First-principles data

We ran SCAN+rVV10 on RbTlAu2I4 in I222 (remark: doubtful) and found that its mean electron effective mass is 1.20 electron masses.
We ran DFT (PBEsol) on neutral v_{As} (4-fold site) in Ba2Ag4SbAs3 in P-4m2, No. 115 (30-atom supercell, referenced to the pure elements) and found that its formation energy is 0.50 eV.
We ran HSE06 hybrid DFT on Zn2InMg in P-1, No. 2 and found that its volume is 19.5 Å³ per atom.
We ran HSE06 hybrid DFT on the (110) surface of CaMgAgGa in F-43m (4.9 Å film) and found that its density of states within about 0.2 eV of the Fermi level is 0.326 states/eV per atom.
We ran HISS on the (11-20) surface of HCoOCl in P63mc (8.2 Å film) (remark: doubtful: it includes the strain energy of another functional's geometry) and found that its surface energy is 0.32 J/m².
When the (100) surface of MgMnCu2S4 in I-42m (5.3 Å film) is calculated with PBEsol+DMFT, the largest lasting moment of a d shell in the paramagnet is 3.552 μB and the largest instantaneous moment of a d shell is 3.751 μB.
When LiAgCl2 in I-42d, No. 122 is calculated with HSE06 hybrid DFT, the calculated widest gap near the Fermi level is 4.110 eV and the calculated gap between filled and empty levels is 4.110 eV.
We ran r2SCAN meta-GGA on LaYSc6 in P-6m2, No. 187 and found that its lattice constant a is 6.872 Å and its lattice constant c is 5.366 Å.
When a (100)-oriented LaFeSi2 surface in Cmcm, No. 63 (4.1 Å thick layer) is calculated with optB88-vdW, the work function is 3.08 eV.
When neutral v_{N} (next to 3 Ti and 3 Zr) in ZrTiN2 in P-3m1, No. 164 (simulation box of 32 atoms) is calculated with DFT (PBEsol), the density of states within about 0.4 eV of the Fermi level is 0.380 states/eV per atom.
We ran DFT (PBEsol) on Ta5Mo4Ni in P4/mmm, No. 123 and found that its formation energy is -0.17 eV per atom.
We ran r2SCAN meta-GGA on neutral v_{Ru} in Nb5Ru in P4/mmm, No. 123 (24-atom simulation cell, Nb-rich chemical potentials) and found that its formation energy is 2.20 eV.
When Mn substituting for Fe (site 1 of 3) in Fe3Co2Ni3 in P3m1 (16.7% Mn) is calculated with SOGGA, the density of states within about 0.4 eV of the Fermi level is 1.251 states/eV per atom, the spin polarisation near the Fermi level is -24.29 %, the net spin moment of the cell is 20.09 μB and the largest spin moment on one atom is 2.338 μB.
When a neutral Co vacancy in Co2Al3 in I4/mmm (25-atom cell) is calculated with rMS-RPBEl, the density of states within about 0.4 eV of the Fermi level is 0.302 states/eV per atom, the spin polarisation near the Fermi level is 24.85 %, the net spin moment of the cell is 2.82 μB and the largest spin moment on one atom is 0.778 μB.
When a slab model of the (110) surface of Ni2AgSi (around 8 Å in thickness, indices relative to the ordered structure's axes) is calculated with HSE06 hybrid DFT, the density of states within about 0.2 eV of the Fermi level is 0.304 states/eV per atom.
When Zn_{Mg} in MgTiFe4 in F-43m, No. 216 (1/4 substitution) is calculated with MVS (remark: doubtful), the density of states within about 0.4 eV of the Fermi level is 0.783 states/eV per atom, the spin polarisation near the Fermi level is -56.57 %, the net spin moment of the cell is 31.06 μB and the largest spin moment on one atom is 2.545 μB.
We ran HSE06 hybrid DFT on a (100) film of Au2Cu8Ge (about 13 Å thick (on the ordered crystal's own axes), with Ag for the outermost Au) and found that its density of states within about 0.2 eV of the Fermi level is 0.257 states/eV per atom.
When a (11-20)-oriented CsZnAs surface in P-6m2, No. 187 (8.4 Å thick layer) is calculated with PET-OMat-S (machine-learned potential), the surface energy is 0.23 J/m².
We ran MACE-MPA-0 (machine-learned potential) on Mo_{Al} in CsCl-type ruthenium aluminide (1/16 substitution) and found that its substitution energy is 0.57 eV.
We ran PET-MAD-S 1.6 (machine-learned potential) on neutral Au_{Zn} in La8AuZn2 in P-1, No. 2 (33-atom supercell, referenced to the pure elements) and found that its formation energy is -1.12 eV.
We ran DFT (PBEsol) on Bi substituting for Sn in Au3SnSb2 in I4/mmm (1 in 5) and found that its density of states within about 0.4 eV of the Fermi level is 0.421 states/eV per atom.
When HfIrCoIn in F-43m is calculated with PBEsol+SOC, the net magnetic moment is 0.25 μB per atom.
When Zn_{Ga} in Ta5GaSi2 in Fmmm, No. 69 (1/4 substitution) is calculated with HSE06 hybrid DFT, the density of states within about 0.4 eV of the Fermi level is 0.201 states/eV per atom.
We ran HSE06 hybrid DFT on Hg substituting for Zn in KZnP in P-6m2 (7.14% Hg) and found that its calculated widest gap near the Fermi level is 1.399 eV and its calculated gap between filled and empty levels is 1.399 eV.
We ran r2SCAN meta-GGA on Si_{Ge} (7-fold site) in Y2PtAl6Ge4 in R-3m, No. 166 (1/16 substitution) and found that its density of states within about 0.4 eV of the Fermi level is 0.212 states/eV per atom.
We ran HSE06 hybrid DFT on the (010) surface of AgZnGaS3 in Cm (5.7 Å film) and found that its electron affinity is 3.62 eV.
We ran DFT-LDA on neutral v_{C} in Y2SnC in R-3m, No. 166 (simulation box of 28 atoms) and found that its density of states within about 0.4 eV of the Fermi level is 0.420 states/eV per atom.
When a (0001)-oriented Au4Zn surface in R-3m, No. 166 (11.4 Å thick layer) is calculated with MACE-MPA-0 (machine-learned potential), the surface energy is 0.65 J/m².
We ran r2SCAN+rVV10 on Ag2CdSiS2Se2 in Fmm2 and found that its hole mass (harmonic mean over directions) is 0.698 m_e.
We ran HSE06 hybrid DFT on Sb substituting for Si (4-fold site) in Zr2NiSi2 in C2/m (1 in 12) and found that its density of states within about 0.4 eV of the Fermi level is 0.409 states/eV per atom.
We ran r2SCAN+SOC on a (100)-oriented AgBiSF2 surface in Cmcm, No. 63 (7.6 Å thick layer) (remark: doubtful: it includes the strain energy of another functional's geometry) and found that its surface energy is 0.23 J/m².
We ran DFT (PBEsol) on a (11-20)-oriented Nb2CSi surface in P6_3/mmc, No. 194 (8.0 Å thick layer) and found that its density of states within about 0.2 eV of the Fermi level is 0.507 states/eV per atom.